## Zr5TaGe4 (P4/m, #83), substitutional Si impurity at the Ge site, 1 in every 12 substituted
PBEsol results
substitutional energy: -0.18 eV

## LaYGa2O6 (R32)
HSE06 results
ρ_calc: 6.770 g/cm3
mean NN distance: 2.035 Å
lattice parameter along the a axis: 5.473 Å
cell length c: 13.14 Å
La–neighbour distance averaged over the 3 closest atoms: 2.360 Å
Y–neighbour distance averaged over the 3 closest atoms: 2.238 Å